Simulation summary

| Formula | Space group | System | Method | Result |
|---|---|---|---|---|
| Lu3ScZn2In2 | I4mm | - | HSE06 hybrid DFT | density of states N(E) averaged over approximately E_F ± 0.4 eV 0.477 states/eV per atom; Voigt–Reuss–Hill shear modulus 38.09 GPa; VRH Young's modulus 96.25 GPa; highest Γ-point phonon frequency of the simulation cell 199.7 cm-1; ΔH_mix relative to Sc2ZnIn (P4/mmm) and Lu2ZnIn (P4/mmm) 6.029 meV per atom; VRH Poisson's ratio 0.263 |
| Cu2Al2S3Te | C2 | +0.75% biaxial strain in the (100) plane | r2SCAN meta-GGA | lattice constant a 12.00 Å; b lattice parameter 5.518 Å; lattice parameter c 5.528 Å; theoretical density 4.102 g/cm³; ⟨d_NN⟩ 2.326 Å; distance from sulfur to the closest atom in its first coordination shell 2.278 Å |